Computed values

When monoclinic HfNbRe2 (C2/m) (fixed TaNbRe2 cell) is calculated with GGA-PBEsol, the average DOS within approximately ±0.2 eV of the Fermi level is 0.520 states/eV per atom and the average electron speed at the Fermi level is 6.157 10⁵ m/s. We ran DFT-LDA on trigonal PtReSe4 (P3m1) (at a pressure of 0.5 GPa) and found that its average DOS within approximately ±0.2 eV of the Fermi level is 0.595 states/eV per atom, its spin polarization near the Fermi level is 65.79 % and its maximum atom-resolved spin moment is 0.743 μ_B. We ran GGA-PBEsol on hexagonal MoN2Ti (P-6m2) (-1.5% biaxial strain in (0001), no Poisson relaxation) and found that its average DOS within approximately ±0.2 eV of the Fermi level is 0.504 states/eV per atom, its strain energy per atom is 9.915 meV atom⁻¹ and its average in-plane stress (σ_xx + σ_yy)/2 (tensile > 0) is -10.99 GPa. We ran r²SCAN on a sheet of ReSeTe and found that its average DOS within approximately ±0.2 eV of the Fermi level is 0.758 states/eV per atom. When Pb2BiNbO6 (P4/mmm) is calculated with WC, the average DOS within approximately ±0.2 eV of the Fermi level is 0.190 states/eV per atom. When monoclinic InS3Sb (C2/m) (fixed BiSbS3 cell) is calculated with DFT-LDA (remark: doubtful), the average DOS within approximately ±0.2 eV of the Fermi level is 0.125 states/eV per atom. When rhombohedral BiO3Ru (R3m) is calculated with r²SCAN, the average DOS within approximately ±0.2 eV of the Fermi level is 0.319 states/eV per atom, the spin polarization near the Fermi level is -98.72 % and the maximum atom-resolved spin moment is 0.610 μ_B. When 1T-Se2Ta (-1% equibiaxial strain in (0001)) is calculated with r²SCAN+rVV10, the average DOS within approximately ±0.2 eV of the Fermi level is 0.485 states/eV per atom, the average electron speed at the Fermi level is 5.512 10⁵ m/s, the strain energy per atom is 2.377 meV atom⁻¹ and the average in-plane stress (σ_xx + σ_yy)/2 (tensile > 0) is -1.751 GPa. We ran GGA-PBEsol on trigonal GaInPSb (P3m1) (applied [1-100]–[11-20] shear of +3%) and found that its average DOS within approximately ±0.2 eV of the Fermi level is 0.179 states/eV per atom, its average electron speed at the Fermi level is 3.500 10⁵ m/s, its strain energy per atom is 1.310 meV atom⁻¹ and its tangential stress is 0.541 GPa. When orthorhombic AlCu6Ge (Pmm2) is calculated with DFT-LDA, the average DOS within approximately ±0.2 eV of the Fermi level is 0.275 states/eV per atom. When L12 Ga3Sc (Pm-3m) is calculated with DFT-LDA (remark: doubtful), the average DOS within approximately ±0.2 eV of the Fermi level is 0.434 states/eV per atom and the average electron speed at the Fermi level is 6.042 10⁵ m/s. When tetragonal InN2Y (P4/mmm) ([110] axis strained by +2%, remaining dimensions unchanged) is calculated with GGA-PBEsol (remark: doubtful), the average DOS within approximately ±0.2 eV of the Fermi level is 0.044 states/eV per atom. We ran rev-vdW-DF2 on rhombohedral BrMn2Sb (R3m) and found that its average DOS within approximately ±0.2 eV of the Fermi level is 0.529 states/eV per atom, its average electron speed at the Fermi level is 2.417 10⁵ m/s and its maximum atom-resolved spin moment is 3.015 μ_B. When orthorhombic C5HfNbTa3 (Imm2) is calculated with GGA-PBE, the average DOS within approximately ±0.2 eV of the Fermi level is 0.289 states/eV per atom. When orthorhombic FeMnNi3Pd3 (Pmmm) (at a pressure of 4.5 GPa) is calculated with GGA-PBEsol, the average DOS within approximately ±0.2 eV of the Fermi level is 0.675 states/eV per atom, the spin polarization near the Fermi level is -35.78 % and the maximum atom-resolved spin moment is 3.580 μ_B. We ran AM05 on trigonal MoN2Nb (P-3m1) (-1% equibiaxial strain in (0001)) and found that its average DOS within approximately ±0.2 eV of the Fermi level is 0.374 states/eV per atom, its average electron speed at the Fermi level is 6.295 10⁵ m/s, its strain energy per atom is 4.492 meV atom⁻¹ and its average in-plane stress (σ_xx + σ_yy)/2 (tensile > 0) is -7.483 GPa. We ran WC on tetragonal GeSiV2Zr2 (P4mm) and found that its average DOS within approximately ±0.2 eV of the Fermi level is 0.490 states/eV per atom. When hexagonal Al2Mn6Pt (P-62m) (at a pressure of 5 GPa) is calculated with SCAN (remark: doubtful), the average DOS within approximately ±0.2 eV of the Fermi level is 1.033 states/eV per atom. When orthorhombic B6Mg2Y (Cmmm) is calculated with revTPSS, the average DOS within approximately ±0.2 eV of the Fermi level is 0.188 states/eV per atom. We ran GGA-PBE on tetragonal Ru2TaTi (P4/mmm) and found that its average DOS within approximately ±0.2 eV of the Fermi level is 0.824 states/eV per atom and its average electron speed at the Fermi level is 3.076 10⁵ m/s. When monoclinic Cu5PdSn2 (Pm) is calculated with LAK, the average DOS within approximately ±0.2 eV of the Fermi level is 0.286 states/eV per atom. We ran r²SCAN on hcp Al (P6_3/mmc) (+0.5% equibiaxial strain in (0001)) and found that its average DOS within approximately ±0.2 eV of the Fermi level is 0.385 states/eV per atom and its average electron speed at the Fermi level is 15.28 10⁵ m/s. When orthorhombic Fe2NiPt (Pmmm) (-1.6% equibiaxial strain in (010)) is calculated with GGA-PBEsol, the average DOS within approximately ±0.2 eV of the Fermi level is 0.642 states/eV per atom, the average electron speed at the Fermi level is 3.974 10⁵ m/s, the spin polarization near the Fermi level is -33.76 %, the maximum atom-resolved spin moment is 2.643 μ_B and the average in-plane stress (σ_xx + σ_yy)/2 (tensile > 0) is -5.908 GPa. We ran WC on hexagonal NTa (P6_3/mmc) and found that its average DOS within approximately ±0.2 eV of the Fermi level is 0.234 states/eV per atom and its average electron speed at the Fermi level is 5.388 10⁵ m/s. When tetragonal CdO2STi (P4/mmm) is calculated with optB88-vdW, the average DOS within approximately ±0.2 eV of the Fermi level is 0.143 states/eV per atom. When tetragonal Ca2Pb3Sb2Sn (P-4m2) (applied [110]–[001] shear of +2.25%) is calculated with GGA-PBE, the average DOS within approximately ±0.2 eV of the Fermi level is 0.565 states/eV per atom, the strain energy per atom is 0.393 meV atom⁻¹ and the tangential stress is 0.259 GPa. We ran GGA-PBE on tetragonal CrMg2O4 (I4/mmm) and found that its average DOS within approximately ±0.2 eV of the Fermi level is 0.434 states/eV per atom, its spin polarization near the Fermi level is 96.16 % and its maximum atom-resolved spin moment is 1.493 μ_B. We ran GGA-PBEsol on cubic CoF6Hf (Fm-3m) (remark: doubtful: the run may have ended in a false, metastable or unconverged electronic or spin state) and found that its average DOS within approximately ±0.2 eV of the Fermi level is 0.949 states/eV per atom. When B1 CV is calculated with r²SCAN, the average DOS within approximately ±0.2 eV of the Fermi level is 0.546 states/eV per atom and the average electron speed at the Fermi level is 4.850 10⁵ m/s. We ran GGA-PBE on InBi (P4/nmm) and found that its average DOS within approximately ±0.2 eV of the Fermi level is 0.266 states/eV per atom. When hexagonal AgNa2Sn (P6_3/mmc) is calculated with GGA-PBE, the average DOS within approximately ±0.2 eV of the Fermi level is 0.554 states/eV per atom. We ran r²SCAN+rVV10 on InScAsI (P-6m2) (remark: doubtful) and found that its average DOS within approximately ±0.2 eV of the Fermi level is 0.378 states/eV per atom.